Computed values

| Compound | Case | Functional | Remark | Result |
|---|---|---|---|---|
| amorphous InGaZnO4 | O atom (neighbours Ga at 1.90 Å (which has 4 O), Ga at 1.91 Å (4 O), Zn at 2.06 Å (4 O); 2.42 Å from the defect) at interstitial H (charge 0; as H on metal; nearest metals Zn at 1.6 Å, In at 2.0 Å, Zn at 2.5 Å, Zn at 2.7 Å and Ga at 3.0 Å) | DFT (r2SCAN) | a learned potential made the glass; the structure isn't a minimum in HSE06; this form is never the stable one in HSE06 | s-orbital spin population in the atom's PAW sphere 0.004 electrons; on-site p spin magnetisation within the PAW radius 0.110 electrons |
| (101) surface of α-cristobalite SiO$_2$ with a single-silanol density of 4.9 nm⁻² | surface O atom (bonded to Si, and to Si of the adsorbate; 0.4 Å below the adsorbate-free surface's top heavy atom) beside the adsorbed product of the step O-H* + Si(nPr)(OMe)3 → O-Si(nPr)(OMe)2* + MeOH, surface coverage 0.61 nm⁻² | r2SCAN+rVV10 | the product may have lower forms | bond length d(O-Si) 1.61 Å; O–Si bond length to the adsorbate 1.62 Å |